Q: What does r²SCAN+rVV10 give for cubic NpTe (space group Pm-3m, no. 221)?
A: The elongation of the equilibrium shape is 1, the flatness of the equilibrium shape is 1 and the share of the equilibrium shape on {100} is 6 %.

Task: estimate the r²SCAN result for rhombohedral FeEuF6 (space group R-3, no. 148).
Answer: elongation of the equilibrium shape 1.06, flatness of the equilibrium shape 1, mean surface energy of the equilibrium shape 0.59 J/m² and formation energy of a 5 nm particle -3.156 eV per atom

Task: estimate the r²SCAN result for LiGdCu2P2 (space group P-3m1).
Answer: elongation of the equilibrium shape 1, flatness of the equilibrium shape 1.69, share of the equilibrium shape on its main form of face 44 %, mean surface energy of the equilibrium shape 0.84 J/m², formation energy of a 5 nm particle -0.783 eV per atom and share of the equilibrium shape on {0001} 23 %

Task: estimate the r²SCAN result for RbHo3Al10C10 (space group P-3m1).
Answer: elongation of the equilibrium shape 1 and formation energy of a 5 nm particle -0.242 eV per atom